Calculated properties

Ru(0001) (clean) vs. a-Si$_{3}$N$_{4}$ (4.3 F per nm², 4.3 NH per nm²), initial uptake of (1-ethyl-1,4-cyclohexadiene)(ethylbenzene)ruthenium with no inhibitor, precursor at 10 Pa by transition-state theory on optB88-vdW//r²SCAN+rVV10 (no better than guessing on published processes) (remark: r2SCAN+rVV10 missed its lab check on sticking probabilities; first steps on ideal surfaces, not a film's selectivity; one patch of a glass that a learned potential made; the limits are for a further step that takes 1 s or no time; the slab has a lower form; this approach missed its lab check on selectivity; uptake on Ru(0001) may be too high; uptake on fluorinated Si3N4 is rough) => lower limit of log10 of the uptake rate on Ru(0001) over that on fluorinated Si$_{3}$N$_{4}$ at 150 °C 11.2, lower limit of log10 of the uptake rate on Ru(0001) over that on fluorinated Si$_{3}$N$_{4}$ at 250 °C 10.2, lower limit of log10 of the uptake rate on Ru(0001) over that on fluorinated Si$_{3}$N$_{4}$ at 350 °C 9.5, upper estimate of the decadic logarithm of the uptake-rate ratio of Ru(0001) to fluorinated Si$_{3}$N$_{4}$ at 150 °C 14.7, upper estimate of the decadic logarithm of the uptake-rate ratio of Ru(0001) to fluorinated Si$_{3}$N$_{4}$ at 250 °C 12.8, upper estimate of the decadic logarithm of the uptake-rate ratio of Ru(0001) to fluorinated Si$_{3}$N$_{4}$ at 350 °C 11.4
a-HfO$_{2}$ with a surface OH coverage of 6.7 per nm², reaction Si2H6 → SiH3* + SiH3*, 1.19 nm² cell, gas at 10 Pa by transition-state theory on rev-vdW-DF2//r²SCAN+rVV10 (remark: this method missed its lab check on sticking probabilities; one patch of a glass that a learned potential made; other bonds change too; the product can fall back, so it assumes a further step that takes 1 s; with estimated vibrations) => lg(r$_{net}$ / s⁻¹) per site, competing pathways excluded, T = 150 °C -9.2, lg(r$_{net}$ / s⁻¹) per site, competing pathways excluded, T = 250 °C -10.1, lg(r$_{net}$ / s⁻¹) per site, competing pathways excluded, T = 350 °C -10.6, lg(r$_{net}$ / s⁻¹) per site, competing pathways excluded, T = 450 °C -11.0